Computed values

clean W(100), one impact of a neutral 8 eV He atom, incident along the normal, on a line that passes 1.87 Å from W at the top and 1.94 Å from W at the top, slab at 0 K | r2SCAN molecular dynamics (remark: one trajectory, not a mean) | greatest depth of the He (below the host's highest atom, negative above it): 0.19 Å | closest approach of the projectile to any W atom: 1.36 Å | greatest recoil energy of any of the slab's W atoms: 0.39 eV
Nb5Pd4As4 [I4/m], relaxed using the r2SCAN functional | HSE06 hybrid DFT | mean Fermi velocity: 3.84 ×10⁵ m/s
Rh65B35 with an amorphous structure, melted and then quenched | DFT (PBEsol) (remark: not fully relaxed; a learned potential made the glass) | density of states at the Fermi level: 0.82 states/(eV atom)
reaction in which Br2 in water oxidizes the germanium–sulfur bond of the GeS2 model cluster GeH2(OH)-SGeH3, 3 extra explicit H2O, [etchant] = 1 M, multistep oxidation pathway | r2SCAN-D4/SMD//B3LYP-D4 (remark: this method missed its lab check; the change with temperature is unreliable; the vibrations don't confirm a saddle; B3LYP-D4 and ωB97M-V disagree, so the saddle may be misplaced) | log10 of the Eyring rate per bond in s⁻¹ (80 °C, 1 mol/L of etchant): 6.4
gas-phase reaction BMe3(NH2Me) → BMe3 + MeNH2 | PBE0-D3(BJ) (remark: this method missed its lab check) | bond dissociation enthalpy at 298 K: 77.6 kJ/mol | reaction entropy at 298 K and 1 bar: 187 J/(mol K)
amorphous Ga-Zn mixed oxide with a molar Ga-to-Zn ratio of 1:1, Ga atom (bonded to 4 O; 2.84 Å from the defect) at interstitial H (charge -1; as a hydroxyl; nearest metals Ga at 2.4 Å, Zn at 2.4 Å, Ga at 2.7 Å, Ga at 2.8 Å and Ga at 2.8 Å) | r2SCAN meta-GGA (remark: such values missed their lab check; a learned potential made the glass; metals trap two of the electrons, and in HSE06 such forms are almost never as stable as charge +1; includes a lasting rearrangement of the glass; the sign means little, as η is near 1) | quadrupole coupling C_Q of ⁷¹Ga: -9.8 MHz | field-gradient asymmetry η: 0.93
C [Fd-3m], Al on C's site next to As on C's site, in its lowest form at each charge | r2SCAN meta-GGA | relaxation volume (charge +2, Fermi level at the valence band top): 17.9 Å³ | relaxation volume (charge +2, Fermi level at the conduction band bottom): 19.5 Å³ | slope of the formation energy with tensile biaxial strain in the (001) plane (charge +2, Fermi level at the valence band top): -899 meV/% | slope of the formation energy with tensile strain under uniaxial stress along [110] (charge +2, Fermi level at the valence band top, minimum over orientations): -590 meV/% | slope of the formation energy with tensile strain under uniaxial stress along [110] (charge +2, Fermi level at the valence band top, maximum over orientations): -297 meV/%
Al(CH3)3(a) + MoF6(a) → Al(CH3)3F(a) + MoF5(a) on a Mo(110) surface | harmonic transition-state theory on RPBE//rev-vdW-DF2 (remark: an adsorbed state has a lower form, perhaps behind a barrier; only an estimate, as no saddle converged) | log10 of the forward rate constant in s⁻¹ (200 °C, per site at unit coverages): 12.8 | log10 of the forward rate constant in s⁻¹ (300 °C, per site at unit coverages): 12.8 | log10 of the forward rate constant in s⁻¹ (400 °C, per site at unit coverages): 12.8